Calculated properties

Q: What does r2SCAN give for an O atom (bonded to 1 In, 1 Ga and 1 Zn; 3.01 Å from the defect) at interstitial H (charge -1; as H on metal; nearest metals In at 1.8 Å, In at 2.8 Å, Ga at 3.0 Å, Zn at 3.2 Å and In at 3.3 Å) in amorphous InGaZnO4 of low density (5.24 g/cm³) (remark: not checked against measurements; a learned potential made the glass; usually not the lowest form at this charge; includes a lasting rearrangement of the glass; without the cell's charged background, about 0.2 eV higher per unit of positive charge; with the core hole its sign may differ)?
A: The initial-state O 1s binding-energy shift (relative to its element's mean in the defect-free film) is -0.27 eV and the initial-state O 1s binding-energy shift (relative to the same atom without the defect) is 0.02 eV.